Relaxed structures from a DFT study of a Ge vacancy near the interface of SiO2 on relaxed Si0.25Ge0.75(001)

They can include metastable forms and reference structures, such as a clean host or a free molecule. Learned potentials proposed many of the starting structures, and made any amorphous part.

A periodic cell (Ge69H4O72Si66, charge -3, net moment 1 μB), relaxed in HSE06:
211
Lattice="11.2212 0 0 0 11.2212 0 0.0683 0.5976 30.4881" pbc="T T T"
O 10.541 5.557 0.096
O 11.132 0.32 0.353
Ge 6.675 1.179 0.534
Ge 1.667 7.421 0.54
O 5.369 9.289 0.463
O 3.57 11.124 0.45
Si 0.965 1.483 0.835
Si 4.799 4.83 0.756
Si 6.68 6.387 0.771
Si 9.625 4.495 0.931
Si 10.085 10.38 0.861
Si 5.88 8.381 1.747
Si 2.759 0.377 1.843
Ge 2.907 5.809 1.919
Ge 5.652 2.936 1.966
Ge 0.091 8.653 2.007
Ge 8.345 0.196 2.069
Ge 11.051 3.037 2.138
Ge 8.31 5.76 2.364
Ge 4.303 7.275 3.314
Ge 1.581 10.045 3.349
Ge 4.155 1.603 3.371
Ge 1.451 4.406 3.381
Ge 7.039 9.825 3.357
Ge 9.859 7.283 3.478
Ge 9.712 1.601 3.569
Ge 7.01 4.185 3.621
Ge 5.608 0.114 4.736
Ge 0.043 0.139 4.809
Si 2.795 2.988 4.811
Ge 5.569 5.749 4.82
Ge 11.23 5.768 4.831
Si 2.915 8.633 4.773
Si 8.486 8.649 4.875
Si 8.428 2.949 5.039
Ge 1.471 7.224 6.147
Ge 1.342 1.668 6.235
Si 4.167 4.36 6.192
Ge 7.062 7.183 6.167
Si 4.228 9.989 6.178
Ge 7.082 1.422 6.281
Si 9.91 4.314 6.277
Si 9.8 10.056 6.251
Ge 2.808 0.174 7.546
Ge 5.614 2.944 7.539
Ge 2.787 5.742 7.595
Ge 8.476 5.75 7.566
Ge 5.658 8.633 7.57
Ge 11.236 8.627 7.557
Ge 8.783 0.441 7.846
Ge 10.9 2.687 7.839
Ge 1.338 4.25 8.905
Ge 7.167 10.046 8.898
Ge 4.202 1.581 9.007
Ge 7.126 4.264 8.983
Ge 4.218 7.202 8.951
Ge 9.832 7.2 9.003
Ge 1.365 10.058 9.031
Ge 10.97 0.395 10.219
Si 8.66 2.819 10.249
Ge 5.631 5.73 10.346
Si 2.804 2.998 10.368
Ge 11.229 5.707 10.361
Si 2.835 8.615 10.366
Si 8.432 8.624 10.365
Ge 5.679 11.366 10.355
Ge 1.407 1.557 11.712
Ge 7.143 1.618 11.706
Si 9.808 4.294 11.717
Si 4.207 4.351 11.721
Ge 1.445 7.151 11.715
Ge 7.043 7.184 11.725
Si 4.252 9.974 11.716
Si 9.852 9.997 11.67
Ge 11.177 8.551 13.04
Ge 5.672 3.038 13.101
Ge 8.438 5.717 13.098
Ge 2.902 11.396 13.098
Ge 8.491 11.35 13.128
Ge 0.035 3.006 13.161
Ge 2.833 5.715 13.163
Ge 5.593 8.571 13.15
Ge 1.4 9.953 14.375
Ge 4.346 1.604 14.537
Ge 9.842 7.095 14.52
Ge 7.096 9.921 14.544
Ge 9.844 1.599 14.578
Ge 7.003 4.453 14.631
Ge 4.139 7.191 14.602
Ge 1.448 4.338 14.683
Si 8.428 3.006 15.945
Si 8.515 8.53 15.91
Si 2.657 8.595 15.893
Ge 0.091 11.352 15.906
Si 2.887 2.874 16.005
Ge 5.766 11.366 15.969
Ge 11.248 5.82 16.099
Ge 5.576 5.918 16.102
Ge 3.768 10.377 16.999
Si 2.045 0.868 17.088
Si 10.323 9.522 17.075
Si 0.827 7.833 17.234
Si 7.223 1.55 17.313
Si 4.271 4.293 17.337
Ge 9.909 4.198 17.438
Si 7.071 7.382 17.399
H 10.908 3.161 17.981
O 8.408 0.936 18.322
O 7.752 6.29 18.395
Si 5.551 2.671 18.492
O 3.326 5.061 18.5
O 6.497 8.536 18.458
H 3.953 10.024 18.477
O 9.912 9.97 18.626
O 1.863 0.832 18.764
O 1.011 7.697 18.902
O 4.377 1.609 18.955
Si 8.892 5.479 19.188
Si 9.022 11.092 19.359
Si 2.945 1.589 19.689
Si 2.411 4.622 19.75
O 0.918 5.208 19.659
O 9.951 6.567 19.793
O 2.311 3.045 19.894
O 6.183 3.187 19.904
Si 6.674 9.156 19.932
Si 0.329 6.686 19.954
O 7.74 10.36 20.041
O 9.977 0.611 20.476
O 8.157 4.803 20.488
O 5.238 9.701 20.493
Si 6.711 4.258 20.956
O 7.152 8.011 21
O 5.605 5.435 21.063
O 3.209 0.985 21.157
O 3.005 5.145 21.153
O 3.997 7.525 21.285
O 0.666 7.131 21.476
Si 4.241 5.986 21.703
Si 4.449 9.009 21.728
Si 10.586 11.478 21.936
O 3.157 9.842 22.206
O 10.097 9.966 22.191
O 0.975 11.47 22.181
O 6.854 3.492 22.365
Si 2.584 11.358 22.358
Si 6.949 8.008 22.602
O 5.56 8.809 22.919
O 9.945 1.254 23.033
Si 0.507 6.888 23.055
O 6.907 6.501 23.166
O 4.221 5.834 23.315
O 11.024 5.476 23.397
O 8.164 8.697 23.362
Si 9.685 9.145 23.5
O 10.754 7.982 23.712
O 3.117 0.666 23.797
O 1.928 6.986 23.804
Si 6.585 3.056 23.884
O 5.225 2.214 24.051
O 7.747 2.03 24.327
Si 9.355 1.957 24.357
O 9.9 3.451 24.406
Si 3.212 6.305 24.49
Si 10.148 5.002 24.67
Si 7.172 5.929 24.658
O 6.565 4.425 24.77
O 8.769 5.826 24.834
O 9.682 10.047 24.8
Si 4.103 1.386 24.867
O 2.811 5.016 25.357
O 3.934 7.394 25.433
O 9.795 1.198 25.714
O 3.226 2.459 25.68
O 6.521 6.991 25.704
O 4.768 11.586 25.948
O 10.97 5.193 26.032
Si 10.227 10.894 26.02
O 0.619 10.782 26.113
Si 3.235 3.885 26.421
Si 5.187 7.599 26.44
O 5.219 9.168 26.852
O 4.664 4.209 27.085
Si 4.515 10.594 27.23
O 9.591 10.29 27.371
O 2.906 10.448 27.351
Si 1.426 11.04 27.503
O 2.194 3.839 27.621
Si 10.73 5.102 27.625
O 1.327 1.394 27.782
O 5.002 6.721 27.778
O 9.224 5.589 27.966
O 10.949 3.566 28.134
Si 5.246 5.18 28.242
O 6.808 4.784 28.332
O 0.587 6.103 28.3
Si 1.177 2.871 28.4
Si 10.312 9.756 28.725
O 0.646 10.245 28.667
O 5.035 11.163 28.66
O 10.368 8.161 28.867
Si 8.07 5.446 29.098
Si 0.189 7.086 29.544
H 7.398 2.306 29.744
O 4.526 4.996 29.663
O 7.521 6.839 29.752
O 1.553 2.827 29.95
O 9.506 10.396 29.949
O 8.661 4.48 30.265
Si 5.101 11.342 30.322
H 2.723 9.022 30.426

A periodic cell (Ge69H4O72Si66, charge -4), relaxed in HSE06:
211
Lattice="11.2212 0 0 0 11.2212 0 0.0683 0.5976 30.4881" pbc="T T T"
O 10.538 5.543 0.083
O 11.144 0.31 0.351
O 3.578 11.124 0.441
Ge 6.687 1.177 0.538
O 5.378 9.287 0.463
Ge 1.671 7.41 0.553
Si 0.972 1.474 0.843
Si 4.804 4.827 0.764
Si 6.684 6.385 0.778
Si 9.628 4.486 0.936
Si 10.094 10.375 0.871
Si 2.769 0.367 1.845
Si 5.888 8.38 1.755
Ge 2.911 5.798 1.934
Ge 5.659 2.931 1.971
Ge 0.096 8.645 2.02
Ge 8.356 0.193 2.079
Ge 11.055 3.029 2.143
Ge 8.316 5.755 2.369
Ge 4.312 7.271 3.319
Ge 4.165 1.591 3.375
Ge 1.452 4.391 3.398
Ge 7.049 9.824 3.369
Ge 1.59 10.041 3.353
Ge 9.866 7.269 3.497
Ge 9.722 1.595 3.587
Ge 7.016 4.18 3.63
Ge 0.061 0.137 4.825
Ge 5.625 0.117 4.754
Si 2.8 2.969 4.822
Ge 5.575 5.747 4.832
Si 2.923 8.627 4.78
Ge 11.227 5.745 4.856
Si 8.501 8.65 4.888
Si 8.43 2.944 5.054
Ge 1.475 7.212 6.15
Si 4.167 4.352 6.198
Ge 7.071 7.186 6.174
Si 4.239 9.986 6.183
Ge 7.095 1.427 6.317
Ge 1.343 1.671 6.264
Si 9.898 4.295 6.319
Si 9.816 10.058 6.271
Ge 2.814 0.159 7.551
Ge 5.623 2.965 7.557
Ge 2.783 5.73 7.601
Ge 8.454 5.745 7.585
Ge 0.035 8.618 7.563
Ge 5.666 8.636 7.578
Ge 8.82 0.459 7.888
Ge 10.866 2.644 7.897
Ge 1.321 4.242 8.917
Ge 7.173 10.059 8.912
Ge 4.204 1.583 9.004
Ge 7.095 4.297 9.04
Ge 4.22 7.197 8.958
Ge 9.832 7.199 8.999
Ge 1.408 10.015 9.053
Ge 11.002 0.354 10.117
Si 8.688 2.809 10.117
Si 2.801 2.995 10.37
Ge 5.607 5.748 10.353
Ge 11.208 5.7 10.375
Si 2.856 8.596 10.362
Si 8.437 8.626 10.368
Ge 5.687 11.387 10.369
Si 9.875 10.011 11.64
Ge 1.382 1.541 11.678
Ge 7.173 1.68 11.662
Si 9.741 4.277 11.679
Si 4.196 4.357 11.727
Ge 1.438 7.153 11.712
Ge 7.036 7.191 11.728
Si 4.251 9.981 11.713
Ge 11.167 8.561 13.031
Ge 5.672 3.039 13.091
Ge 11.225 3.007 13.117
Ge 8.436 5.721 13.095
Ge 5.592 8.585 13.15
Ge 2.887 11.407 13.083
Ge 8.493 11.373 13.083
Ge 2.817 5.716 13.162
Ge 1.394 9.959 14.365
Ge 4.334 1.616 14.524
Ge 9.831 7.108 14.514
Ge 7.103 9.945 14.522
Ge 9.837 1.603 14.559
Ge 6.99 4.461 14.623
Ge 4.131 7.198 14.595
Ge 1.421 4.332 14.661
Si 8.418 3.009 15.931
Si 8.507 8.547 15.903
Si 2.65 8.601 15.886
Ge 0.083 11.36 15.898
Si 2.869 2.881 15.996
Ge 5.762 11.379 15.953
Ge 11.236 5.826 16.086
Ge 5.567 5.926 16.101
Ge 3.766 10.385 16.987
Si 2.038 0.872 17.081
Si 10.318 9.528 17.069
Si 0.82 7.836 17.226
Si 7.218 1.554 17.305
Si 4.258 4.298 17.326
Ge 9.897 4.205 17.424
Si 7.063 7.393 17.39
H 10.893 3.174 17.986
O 8.399 0.946 18.331
O 7.746 6.312 18.401
Si 5.544 2.678 18.475
O 3.323 5.058 18.51
O 6.492 8.547 18.459
H 3.949 10.033 18.468
O 9.911 9.977 18.627
O 1.859 0.834 18.764
O 1.007 7.697 18.9
O 4.375 1.617 18.958
Si 8.886 5.485 19.177
Si 9.02 11.097 19.355
Si 2.942 1.59 19.684
O 0.913 5.205 19.67
Si 2.406 4.619 19.754
O 9.947 6.566 19.799
O 2.305 3.043 19.912
O 6.172 3.197 19.894
Si 0.324 6.686 19.949
Si 6.674 9.163 19.93
O 7.743 10.364 20.051
O 9.976 0.613 20.479
O 8.151 4.809 20.483
O 5.24 9.708 20.501
Si 6.707 4.262 20.944
O 7.149 8.017 21.001
O 5.602 5.44 21.069
O 3.208 0.981 21.154
O 2.999 5.145 21.16
O 3.993 7.528 21.286
O 0.662 7.131 21.476
Si 4.236 5.988 21.703
Si 4.449 9.01 21.729
Si 10.586 11.476 21.935
O 3.157 9.841 22.213
O 10.1 9.964 22.194
O 0.974 11.469 22.186
O 6.852 3.49 22.355
Si 2.585 11.358 22.356
Si 6.948 8.009 22.6
O 5.557 8.805 22.924
O 9.946 1.25 23.036
Si 0.503 6.885 23.052
O 6.913 6.502 23.163
O 4.22 5.841 23.317
O 11.022 5.472 23.398
O 8.16 8.702 23.364
Si 9.683 9.144 23.5
O 10.748 7.976 23.712
O 3.117 0.668 23.797
O 1.921 6.984 23.807
Si 6.584 3.056 23.873
O 5.224 2.215 24.044
O 7.745 2.029 24.321
Si 9.352 1.954 24.357
O 9.897 3.448 24.408
Si 3.208 6.304 24.491
Si 10.147 4.999 24.672
Si 7.171 5.928 24.655
O 6.566 4.423 24.762
O 8.768 5.824 24.836
O 9.684 10.043 24.803
Si 4.106 1.386 24.865
O 2.81 5.013 25.355
O 3.928 7.392 25.438
O 9.787 1.194 25.715
O 3.232 2.46 25.681
O 6.517 6.989 25.698
O 4.775 11.587 25.944
O 10.97 5.188 26.033
Si 10.229 10.892 26.023
O 0.621 10.787 26.11
Si 3.239 3.885 26.424
Si 5.186 7.598 26.44
O 5.22 9.168 26.845
O 4.667 4.216 27.084
Si 4.521 10.597 27.23
O 2.91 10.453 27.34
O 9.597 10.287 27.375
Si 1.43 11.042 27.5
O 2.198 3.836 27.624
Si 10.732 5.101 27.629
O 1.329 1.396 27.776
O 5.006 6.723 27.779
O 9.225 5.585 27.965
O 10.954 3.564 28.134
Si 5.25 5.182 28.247
O 6.812 4.785 28.328
O 0.592 6.102 28.295
Si 1.181 2.87 28.406
Si 10.321 9.752 28.731
O 0.654 10.243 28.662
O 5.044 11.16 28.658
O 10.378 8.157 28.865
Si 8.073 5.444 29.104
Si 0.198 7.081 29.549
H 7.406 2.291 29.739
O 4.529 4.996 29.665
O 7.523 6.836 29.751
O 1.557 2.821 29.952
O 9.516 10.393 29.952
O 8.662 4.473 30.265
Si 5.112 11.341 30.326
H 2.721 9.007 30.423

A periodic cell (Ge139H8O144Si132, charge +1, net moment 1 μB), relaxed in HSE06:
423
Lattice="11.2212 11.2212 0 -11.2212 11.2212 0 0.0683 0.5976 30.4881" pbc="T T T"
O -0.652 5.583 0.128
O -0.654 16.797 0.123
O -0.062 0.287 0.397
O -0.083 11.533 0.374
Ge 1.67 7.423 0.495
O -5.83 9.291 0.473
O 5.389 9.287 0.467
O -7.624 11.107 0.473
O 3.591 11.103 0.478
Ge -4.538 12.388 0.504
Ge 6.669 12.392 0.515
Ge 1.664 18.634 0.501
Si 4.801 4.816 0.733
Si 4.796 16.043 0.736
Si 0.985 1.47 0.816
Si -4.532 6.377 0.755
Si -1.136 10.368 0.833
Si 10.088 10.354 0.843
Si 0.976 12.7 0.809
Si -4.529 17.591 0.753
Si -1.578 4.504 0.908
Si -1.579 15.715 0.902
Si -5.334 8.369 1.736
Si 5.893 8.365 1.727
Si -8.444 11.588 1.837
Si 2.76 11.595 1.831
Ge 2.905 5.81 1.874
Ge -5.545 14.146 1.937
Ge 5.658 14.153 1.949
Ge 2.901 17.029 1.888
Ge 0.099 8.642 1.972
Ge -2.875 11.41 2.038
Ge 8.346 11.411 2.032
Ge 0.096 19.839 1.987
Ge -0.157 3.034 2.103
Ge -0.16 14.254 2.111
Ge -2.899 5.757 2.35
Ge -2.9 16.958 2.345
Ge 1.463 4.398 3.332
Ge -6.934 7.27 3.288
Ge 4.292 7.267 3.28
Ge -4.158 9.819 3.336
Ge 7.066 9.815 3.323
Ge -9.639 10.017 3.319
Ge 1.581 10.025 3.324
Ge -7.036 12.827 3.349
Ge -1.358 7.289 3.447
Ge 4.149 12.831 3.355
Ge 1.455 15.615 3.35
Ge -1.511 1.605 3.512
Ge -1.512 12.822 3.521
Ge -1.363 18.47 3.459
Ge -4.201 15.397 3.598
Ge 7.016 15.41 3.592
Ge 0.041 0.141 4.738
Ge -5.605 11.304 4.716
Ge 5.596 11.309 4.68
Si 2.832 3.005 4.766
Ge 5.572 5.75 4.779
Ge 0.034 5.779 4.775
Si -8.309 8.622 4.756
Si 2.915 8.621 4.751
Si 8.479 8.611 4.842
Ge 0.035 11.36 4.756
Si 2.802 14.229 4.801
Ge 0.035 16.969 4.821
Ge 5.568 16.974 4.784
Si -2.747 8.631 4.862
Si -2.781 2.939 4.993
Si -2.777 14.149 5.013
Ge 1.437 1.593 6.134
Ge -4.159 7.164 6.15
Ge 1.481 7.213 6.117
Ge 7.059 7.165 6.142
Si 4.24 9.974 6.142
Ge 1.472 18.443 6.133
Si -1.357 4.38 6.199
Si 4.184 4.367 6.163
Si -6.988 9.976 6.157
Si -1.361 10.017 6.204
Si 9.865 9.987 6.165
Ge 6.998 12.706 6.188
Ge 1.379 12.819 6.194
Si 4.178 15.588 6.173
Ge -4.167 12.686 6.253
Si -1.356 15.541 6.268
Ge -5.59 8.594 7.532
Ge 0.022 8.584 7.543
Ge 5.638 8.602 7.536
Ge -8.373 11.378 7.547
Ge 2.86 11.386 7.531
Ge -5.631 14.173 7.541
Ge 5.594 14.187 7.549
Ge 0.03 2.983 7.567
Ge -2.758 5.76 7.579
Ge 2.827 5.764 7.561
Ge 8.473 11.347 7.577
Ge -2.748 16.993 7.571
Ge 2.824 16.992 7.558
Ge 0.029 19.825 7.562
Ge -2.631 11.424 7.738
Ge -0.077 14.091 7.761
Ge 1.444 9.985 8.949
Ge -4.154 15.544 8.945
Ge -1.379 1.58 8.99
Ge 1.443 4.357 8.999
Ge -6.999 7.199 8.981
Ge -1.392 7.199 9.002
Ge 4.221 7.205 8.953
Ge -9.763 9.975 9.001
Ge -4.146 9.958 8.981
Ge 7.063 9.955 8.991
Ge -7.017 12.805 9.008
Ge 4.205 12.809 9.006
Ge 1.431 15.567 9.001
Ge 7.056 15.551 8.983
Ge -1.387 18.427 9.005
Ge -0.007 11.422 10.336
Ge -0.005 5.739 10.392
Si -8.361 8.589 10.393
Si -2.807 8.575 10.391
Si 2.849 8.593 10.395
Ge -5.583 11.363 10.38
Ge 5.651 11.39 10.389
Si -8.381 14.213 10.4
Si -2.754 14.222 10.396
Si 2.859 14.238 10.399
Si 8.473 14.19 10.385
Ge -5.605 16.983 10.382
Ge 0.023 16.984 10.392
Ge 5.616 16.978 10.369
Si -2.782 19.818 10.394
Ge 0.03 22.604 10.409
Ge 1.451 7.156 11.742
Si -6.978 9.963 11.747
Si -1.449 9.999 11.684
Si 4.243 9.973 11.726
Si -7.005 15.59 11.748
Si -1.407 21.192 11.733
Si -1.396 4.33 11.77
Ge -4.199 7.174 11.777
Ge -9.762 12.834 11.801
Ge -4.117 12.783 11.755
Ge 7.087 12.822 11.789
Ge 1.428 12.874 11.755
Si -1.355 15.557 11.753
Si 4.225 15.602 11.766
Ge -4.187 18.412 11.762
Ge 1.464 18.388 11.765
Ge -0.029 8.581 13.043
Ge -2.795 5.72 13.139
Ge -8.308 11.384 13.14
Ge 2.888 11.381 13.108
Ge -5.549 14.289 13.136
Ge -2.8 16.943 13.127
Ge -0.034 19.777 13.082
Ge 0.019 3.014 13.218
Ge 2.832 5.721 13.201
Ge -5.638 8.576 13.188
Ge 5.58 8.584 13.184
Ge -2.728 11.365 13.188
Ge 8.493 11.368 13.179
Ge 0.022 14.243 13.229
Ge 5.664 14.287 13.154
Ge 2.836 16.943 13.207
Ge 1.39 9.971 14.401
Ge 1.402 21.183 14.416
Ge -1.388 7.112 14.52
Ge 4.326 12.838 14.545
Ge -1.371 18.31 14.535
Ge 4.133 7.204 14.627
Ge -4.131 9.914 14.572
Ge 7.094 9.922 14.567
Ge -6.862 12.816 14.555
Ge -1.376 12.825 14.635
Ge 9.845 12.823 14.634
Ge 4.135 18.423 14.64
Ge 1.452 4.346 14.718
Ge 1.46 15.574 14.729
Ge -4.21 15.678 14.67
Ge 7.005 15.683 14.686
Si -2.707 8.528 15.925
Si 2.652 8.611 15.911
Ge 0.098 11.352 15.94
Si -2.709 19.742 15.916
Si 2.659 19.828 15.926
Ge 0.099 22.572 15.94
Ge -5.45 11.369 15.986
Ge 5.748 11.374 15.967
Si -8.311 14.1 16.016
Si 2.898 14.097 16.032
Si -2.787 14.243 15.989
Si 8.432 14.242 15.988
Ge 0.014 5.835 16.11
Ge 5.57 5.93 16.124
Ge 0.014 17.039 16.131
Ge 5.57 17.151 16.137
Ge -7.439 10.383 17.021
Ge 3.772 10.383 17.017
Si -0.909 9.523 17.097
Si -9.159 12.093 17.103
Si 2.055 12.094 17.114
Si -0.907 20.739 17.092
Si 0.821 7.844 17.251
Si -4.002 12.779 17.339
Si 7.21 12.778 17.331
Si 0.824 19.059 17.255
Si -4.154 7.387 17.424
Si 7.071 7.384 17.419
Si -6.943 15.521 17.365
Si 4.275 15.522 17.373
Ge -1.306 4.214 17.475
Ge -1.305 15.424 17.489
H -0.268 3.18 17.933
H -0.282 14.377 17.955
O -2.8 12.145 18.291
O 8.404 12.124 18.278
O -3.459 6.27 18.365
O -3.462 17.482 18.358
O 3.306 5.079 18.475
O -4.712 8.546 18.455
O 6.503 8.536 18.451
H -7.233 10.037 18.492
H 3.98 10.018 18.483
Si -5.671 13.896 18.532
Si 5.544 13.892 18.535
O 3.298 16.297 18.48
O -1.328 9.966 18.627
O -1.34 21.172 18.621
O 1.861 12.044 18.768
O -9.354 12.05 18.757
O 1.011 7.716 18.897
O -6.86 12.843 18.946
O 1.009 18.934 18.901
O 4.355 12.838 18.951
Si -2.33 5.5 19.221
Si -2.334 16.719 19.223
Si -2.207 11.097 19.374
Si 9.004 11.085 19.367
O 0.908 5.235 19.628
O 0.902 16.452 19.638
Si 2.395 4.638 19.742
Si -8.29 12.823 19.703
Si 2.927 12.821 19.711
Si 2.39 15.857 19.749
O 2.285 3.058 19.835
O -1.27 6.602 19.774
O 2.281 14.277 19.843
O -1.275 17.823 19.772
Si -4.557 9.162 19.948
Si 6.657 9.153 19.945
O -5.007 14.404 19.915
O 6.214 14.397 19.915
Si 0.33 6.709 19.968
O -3.507 10.382 20.026
O 7.708 10.372 20.026
Si 0.325 17.928 19.972
O -3.069 4.816 20.496
O -6.004 9.693 20.473
O 5.21 9.686 20.468
O -1.246 11.842 20.463
O 9.967 11.832 20.455
O -3.071 16.043 20.503
O -4.068 8.018 20.999
O 7.146 8.008 20.995
Si -4.513 15.485 20.988
Si 6.71 15.482 20.984
O 5.591 16.645 21.047
O 2.999 5.139 21.137
O 2.998 16.362 21.141
O -5.632 16.648 21.051
O -8.027 12.231 21.163
O 3.192 12.232 21.172
O 3.983 7.519 21.28
O 3.989 18.742 21.274
O 0.672 7.145 21.478
O 0.667 18.369 21.48
Si 4.23 5.983 21.708
Si -6.789 9.007 21.724
Si 4.429 9.005 21.725
Si 4.233 17.206 21.705
Si -0.649 11.482 21.939
Si 10.571 11.479 21.93
O -8.08 9.848 22.18
O 3.14 9.848 22.184
O -1.151 9.97 22.17
O -10.26 11.473 22.159
O 0.961 11.472 22.173
O -1.147 21.188 22.17
Si -8.654 11.36 22.359
Si 2.568 11.359 22.368
O -4.369 14.714 22.383
O 6.854 14.714 22.381
Si -4.28 8.01 22.608
Si 6.94 8.006 22.605
O -5.671 8.814 22.906
O 5.551 8.814 22.904
O -1.299 12.478 23.023
O 9.923 12.477 23.014
Si 0.51 6.907 23.066
Si 0.508 18.127 23.067
O -4.329 6.5 23.163
O -4.333 17.719 23.165
O 4.209 5.823 23.314
O 4.214 17.049 23.311
O -0.195 5.494 23.391
O -3.065 8.695 23.366
O 8.158 8.69 23.358
O -0.199 16.714 23.387
Si -1.546 9.156 23.492
Si -1.546 20.375 23.492
O -0.464 8.006 23.707
O -0.462 19.226 23.712
O 1.932 7 23.807
O -8.117 11.881 23.794
O 3.107 11.878 23.802
O 1.932 18.218 23.805
Si -4.643 14.275 23.906
Si 6.581 14.273 23.904
O -6.01 13.442 24.058
O 5.215 13.437 24.059
O -3.485 13.245 24.346
O 7.741 13.245 24.344
Si 9.35 13.183 24.346
O -1.334 3.458 24.367
Si -1.876 13.185 24.352
O -1.339 14.681 24.373
Si 3.208 6.305 24.494
Si 3.211 17.526 24.491
Si -1.081 16.225 24.649
Si -1.079 5.002 24.65
Si -4.049 5.929 24.656
Si -4.05 17.151 24.659
O -2.451 5.835 24.829
O -1.543 10.071 24.784
O -4.657 15.648 24.784
O 6.564 15.648 24.781
O -2.451 17.059 24.829
O -1.551 21.29 24.785
Si -7.131 12.605 24.862
Si 4.095 12.603 24.867
O 2.802 5.017 25.361
O 3.94 7.386 25.439
O 2.808 16.235 25.355
O 3.939 18.607 25.438
O -4.693 6.987 25.712
O 6.529 6.989 25.715
O -1.408 12.439 25.71
O 9.821 12.438 25.703
O -8.015 13.668 25.684
O 3.212 13.667 25.688
O -6.468 11.58 25.945
O 4.755 11.577 25.95
O -0.257 5.165 26.023
Si -0.994 10.91 26.005
Si 10.228 10.907 26.003
O -0.253 16.393 26.018
O 0.618 10.778 26.12
O 0.619 21.989 26.116
Si 3.225 3.876 26.411
Si -6.028 7.594 26.438
Si 5.193 7.593 26.441
Si 3.228 15.099 26.41
O -5.999 9.16 26.865
O 5.22 9.158 26.872
O -6.565 15.411 27.086
O 4.657 15.416 27.09
Si -6.71 10.583 27.214
Si 4.509 10.581 27.218
O -1.638 10.302 27.359
O 9.586 10.305 27.362
O -8.314 10.433 27.38
O 2.905 10.431 27.38
Si -9.796 11.023 27.5
Si 1.425 11.026 27.505
O 2.19 3.835 27.624
Si -0.492 5.081 27.608
O 2.19 15.061 27.621
Si -0.49 16.303 27.602
O 5.01 6.712 27.787
O -9.9 12.595 27.803
O 1.331 12.598 27.813
O 5.011 17.939 27.787
O -1.992 5.583 27.974
O -1.991 16.805 27.966
O -0.276 14.779 28.146
O -0.275 3.559 28.157
Si -5.981 16.389 28.224
Si 5.238 16.395 28.228
O 0.579 6.091 28.296
O 0.581 17.309 28.294
Si 1.177 2.86 28.387
Si 1.179 14.087 28.386
O -4.42 15.984 28.353
O 6.798 15.988 28.362
Si -0.92 9.756 28.698
O 0.638 10.231 28.676
O -6.181 11.156 28.658
O 5.034 11.159 28.661
Si -0.915 20.974 28.698
O 0.643 21.449 28.674
O -0.876 8.159 28.872
O -0.874 19.378 28.869
Si -3.152 5.439 29.084
Si -3.149 16.654 29.078
Si 0.174 7.086 29.51
Si 0.173 18.302 29.509
O -6.694 16.203 29.663
O 4.521 16.213 29.666
O -3.689 6.835 29.76
H -3.781 13.546 29.752
H 7.414 13.565 29.763
O -3.685 18.048 29.759
O 1.561 2.815 29.949
O -1.722 10.387 29.943
O 9.509 10.382 29.947
O 1.556 14.056 29.949
O -2.555 4.49 30.275
Si -6.112 11.327 30.292
Si 5.103 11.326 30.296
O -2.55 15.699 30.263
H 2.746 9.039 30.451
H 2.741 20.253 30.464
